Calculated properties

compound	symmetry	system	method	remark	result
HfPtS4	P1	at 3 GPa	r2SCAN+D3(BJ)	-	harmonic mean of the directional hole effective masses 0.906 m_0
BaCaMg4As4	Cmme, #67	-	LMBJ	-	harmonic mean of the directional hole effective masses 0.495 m_0
Sr2NiH4	I4/mmm, #139	-	DFT-PBEsol	doubtful	harmonic mean of the directional hole effective masses 0.501 m_0
PbSnS2	Amm2	on the lattice of PbSnSe2	optB86b-vdW	doubtful	harmonic mean of the directional hole effective masses 0.345 m_0
KCuSe	P4/nmm, #129	-	HLE17	doubtful	harmonic mean of the directional hole effective masses 0.803 m_0
Sc2Al2B3N7	Imm2	on the lattice of Ga2Al2B3N7	DFT-r2SCAN	doubtful	harmonic mean of the directional hole effective masses 1.747 m_0
PbCl2-type CdF2	-	(010) biaxial strain, ε_∥ = +3%, ε_⊥ = 0	BEEF-vdW	doubtful	harmonic mean of the directional hole effective masses 7.646 m_0
3R-AgGaO2	-	-	TASK	doubtful	harmonic mean of the directional hole effective masses 0.739 m_0
Zn2Sc2S2Se3	P-3m1, #164	-	SCAN+rVV10	-	harmonic mean of the directional hole effective masses 0.699 m_0
BeGa2SiN4	I-42m, #121	-	DFT (LDA)	-	harmonic mean of the directional hole effective masses 0.553 m_0
CaSb2O4	I4/mmm, #139	-	DFT-PBEsol	-	harmonic mean of the directional hole effective masses 2.359 m_0
C16H22O8	P-1, #2	-	DFT (LDA)	doubtful	harmonic mean of the directional hole effective masses 2.533 m_0
PbGe3O8	C2/m, #12	+1.6% uniaxial deformation along [010]	SCAN	-	harmonic mean of the directional hole effective masses 1.446 m_0
Cd3Zn3Se5Te	P3m1, #156	-	DFT-r2SCAN	doubtful: two programs disagree under PBEsol	harmonic mean of the directional hole effective masses 0.312 m_0
C8H7ClO2Ru	P-1, #2	biaxial ε_∥ = +1%, (001) plane	DFT-r2SCAN	doubtful	harmonic mean of the directional hole effective masses 8.837 m_0
anatase-type ZrO2	-	-	DFT-PBEsol	doubtful	harmonic mean of the directional hole effective masses 1.184 m_0
InSiTe3	-	sheet, in-plane strain: +1.5%, biaxial	TASK	-	harmonic mean of the directional hole effective masses 0.406 m_0
C6H3Cl3	C2/c	-2.4% biaxial strain in the (001) plane, other dimensions held	PBEsol+D3(BJ)	-	harmonic mean of the directional hole effective masses 1.991 m_0
Li2PtF6	Fm-3m, #225	-	DFT-r2SCAN	doubtful	harmonic mean of the directional hole effective masses 3.006 m_0
Ga3Al5PAs7	R3m, #160	at a pressure of 3 GPa	DFT-r2SCAN	-	harmonic mean of the directional hole effective masses 0.269 m_0
HfZr3S3Se5	Cm, #8	-	rev-vdW-DF2	-	harmonic mean of the directional hole effective masses 0.264 m_0
wurtzite MgTe	-	[1-100]–[11-20] shear strain: +3.6%	DFT-r2SCAN	-	harmonic mean of the directional hole effective masses 0.586 m_0; strain energy 1.787 meV atom⁻¹; shear stress σ_s 0.471 GPa
Ag3P11	Cm, #8	(001) biaxial strain, ε_∥ = -4.5%, ε_⊥ = 0	mTASK	-	harmonic mean of the directional hole effective masses 0.296 m_0
TiGeO4	Cm, #8	-	LAK	-	harmonic mean of the directional hole effective masses 4.656 m_0
InAlN2	P-4m2, #115	at a pressure of 2 GPa	DFT-r2SCAN	-	harmonic mean of the directional hole effective masses 0.416 m_0
C14H12O8S4	P-1, #2	uniaxial ε_[100] = +3.6%, ε_⊥ = 0	rVV10	-	harmonic mean of the directional hole effective masses 2.240 m_0; strain energy 1.395 meV atom⁻¹; tension-positive uniaxial stress 1.030 GPa
PbMg2Se2Te	Immm, #71	uniaxial ε_[001] = +2.25%, ε_⊥ = 0	GLLB-SC	-	harmonic mean of the directional hole effective masses 0.163 m_0
Mg2LiAlSe4	I-42m, #121	-	EV93	-	harmonic mean of the directional hole effective masses 0.767 m_0
triclinic tetrathiafulvalene (C6H4S4)	-	at a pressure of 0.5 GPa	MGGAC	-	harmonic mean of the directional hole effective masses 2.295 m_0
ScTlF6	R-3, #148	-	DFT-r2SCAN	doubtful	harmonic mean of the directional hole effective masses 5.655 m_0
Pb3CdS2Se2	R3m	-2.25% biaxial strain in the (11-20) plane	vdW-DF-cx	-	harmonic mean of the directional hole effective masses 0.243 m_0; strain energy 7.845 meV atom⁻¹; half-trace of the in-plane stress tensor (compression negative) -2.198 GPa
C10H8ClNO2S	P-1	-	rVV10	doubtful	harmonic mean of the directional hole effective masses 5.212 m_0